Computed values

When the gas-phase MoOCl4···AlH3 adduct formed prior to ligand exchange to MoH(O)Cl3 and AlH2Cl (singlet) is calculated with ωB97X-D3(BJ), the Mo-Cl distance (bond that the reaction breaks) is 2.27 Å, the Mo-Cl Mayer bond order (bond that the reaction breaks) is 1.18, the Al-H distance (bond that the reaction breaks) is 1.77 Å, the Al-H Mayer bond order (bond that the reaction breaks) is 0.37, the Mo-H distance (bond that the reaction forms) is 1.83 Å and the Mo-H Mayer bond order (bond that the reaction forms) is 0.54.